## monoclinic hafnia (space group P21/c, no. 14), Sr_{Hf}-W_{Hf} pair, in its lowest form at each charge
DFT-r2SCAN results
remark: not checked against measurements
relaxation volume for q = -1, E_F at the VBM: 8.6 Å3
Ω_rel for q = -1 with E_F at the conduction-band minimum: 7.8 Å3

## theta-Al2O3 (space group C2/m), interstitial Mn, in the lowest form on its migration path
DFT-PBEsol results
remark: not checked against measurements
relaxation volume for q = +2, E_F at the VBM: 15.8 Å3
Ω_rel for q = +2 with E_F at the conduction-band minimum: 30.2 Å3